At the r²SCAN+rVV10 level, Ca5MgP4 (Pnma) shows an atomic volume of 24.2 Å^3/atom.
According to r2SCAN, RuPtSb₄ (Pc) (spin polarization neglected) has an atomic volume of 22.7 Å^3/atom.
According to HSE06, In3AsTe3 (Amm2) has a theoretical minimum direct energy gap of 0.20 eV and a D_calc of 5.58 g/cm³.
At the PBEsol against the same mixture level, SrTl3 (Pm-3m) (compare: mixture) shows a PBEsol energy relative to the mixture of competing phases of 7 meV/atom.